DFT results

HSE06 gives an As dangling bond (backed by two Ga) with added OH near the interface of Al2O3 on As-terminated GaAs(001) (in the GaAs, 0.7 Å away from interface 1 with Al2O3, top (001) face, arsenic termination) (remark: one site in one model; the site was built around H, so may be tight; a lower structure may be missing; the passivant doesn't stay bonded at the defect; the defect moves or rebonds away from this site; not checked against measurements) an E_bind (>0 = bound) relative to free OH•, charge 0 before and after of 4.30 eV, an E_bind (> 0 for bound) with respect to free OH•, E_F at VBM(GaAs) of 3.25 eV, a binding energy (positive if bound) relative to a free OH radical, Fermi level at mid-gap of GaAs of 3.87 eV and a binding energy (positive if bound) relative to a free OH radical, Fermi level at the CBM of GaAs of 3.72 eV.
HISS predicts that an In dangling bond (backed by two As and two O) with added OH near the interface of Al2O3 on In-terminated InAs(001) (1.0 Å below interface 1 on the InAs side, top Al2O3/cation-terminated InAs(001) interface) (remark: one site in one model; the site was built around H, so may be tight; a lower structure may be missing; the passivant also bonds to other atoms; not checked against measurements) has an E_bind (> 0 for bound) with respect to free OH•, E_F at VBM(InAs) of 1.65 eV, a binding energy (positive if bound) relative to a free OH radical, Fermi level at mid-gap of InAs of 1.92 eV and a binding energy (positive if bound) relative to a free OH radical, Fermi level at the CBM of InAs of 2.20 eV.